At the r²SCAN+U level, Fe3CrV4O16 in #5 shows a nearest neighbours (V–O) of 1.66 Å, a nearest neighbours (Cr–O) of 1.92 Å and a nearest neighbours (Fe–O) of 1.92 Å.
At the r2SCAN meta-GGA level, CsRuF5 in #15 shows a nearest neighbours (Ru–F) of 1.88 Å and a nearest neighbours (Cs–F) of 3.03 Å.